Compound	Case	Theory	Remark	Trap energy ET − EV for the 0/-1 transition, with respect to the ZnO valence band [eV]
interstitial H near the interface of amorphous Al2O3 on ZnO(11-20)	depth of 2.7 Å in amorphous Al2O3 from interface 1, 1 O neighbor(s) in charge state +1, 2 Al neighbor(s) in charge state -1	HISS	one site in one model; a metastable level in HSE06; not converged with the cell's size; the same calculation in HSE06 missed its lab check	1.74